1. H-terminated Si0.5Ge0.5(100)-(2×1) with one H per dimer atom, etch step (*GeH)(*Si)2SiF + HF(g) → (*GeH)(*Si)SiF2 + *SiH (HF breaking the Si-Si back bond), at the Si that starts bonded to F at 1.62, Si at 2.35, Si at 2.36 and Ge at 2.46 Å, whose 2.36 Å bond breaks, 1.22 nm² cell: transition-state theory on RPBE//r2SCAN+rVV10 (remark: r2SCAN+rVV10 missed its lab check on barriers; one random arrangement of the alloy) common logarithm of the rate in s⁻¹ per empty site for crossing the barrier from the gas at 1 Torr and 25 °C -20.7, common logarithm of the rate in s⁻¹ per empty site for crossing the barrier from the gas at 1 Torr and 250 °C -10.5, common logarithm of the rate in s⁻¹ per empty site for crossing the barrier from the gas at 1 Torr and 600 °C -4.9
2. Si(111) with a full layer of H, one on each top Si atom, etch step Cl2(g) → Cl (on a further Si) + Cl (on its neighbour Si), with the surface's Si-Si and Si-Si and Si-H parted (the first reaction of Cl2 near the Si-Si back bond of (*Si)3SiH), 1.15 nm² cell: transition-state theory on RPBE//r2SCAN+rVV10 (remark: r2SCAN+rVV10 missed its lab check on barriers; another bond may react more easily) log10 of the pseudo-first-order rate constant in s⁻¹ per free site, from the gas at 1 Torr and 25 °C -11.3, log10 of the pseudo-first-order rate constant in s⁻¹ per free site, from the gas at 1 Torr and 250 °C -5.4, log10 of the pseudo-first-order rate constant in s⁻¹ per free site, from the gas at 1 Torr and 600 °C -2.2
3. SiO2 (amorphous, Si-CH3 coverage 4.1 nm⁻²), etch step (*O)3Si(CH3) + H2O(g) → (*O)3Si(OH) + CH4(g) (H2O replacing CH3), at the Si that starts bonded to O at 1.62, O at 1.64, O at 1.67 and C at 1.85 Å, whose 1.85 Å bond breaks, 1.45 nm² cell: transition-state theory on rev-vdW-DF2//r2SCAN+rVV10 (remark: r2SCAN+rVV10 missed its lab check on barriers; may include the release of crowding strain; one patch of a glass that a learned potential made; one site of one small amorphous model) common logarithm of the rate in s⁻¹ per empty site for crossing the barrier from the gas at 1 Torr and 25 °C -25.4, common logarithm of the rate in s⁻¹ per empty site for crossing the barrier from the gas at 1 Torr and 250 °C -13.7, common logarithm of the rate in s⁻¹ per empty site for crossing the barrier from the gas at 1 Torr and 600 °C -7.3, log₁₀ of the surface reaction rate constant k (s⁻¹) from the adsorbed state at 25 °C -20.8, log₁₀ of the surface reaction rate constant k (s⁻¹) from the adsorbed state at 250 °C -7.3, log₁₀ of the surface reaction rate constant k (s⁻¹) from the adsorbed state at 600 °C -0.1